| Compound | Symmetry | Theory | Magnitude of the Pd quadrupole coupling constant [MHz] | Highest NQR transition frequency for Pd [MHz] |
|---|---|---|---|---|
| Sr2Pd2Sn3 | C2/m | r²SCAN | 48.8 | 13.9 |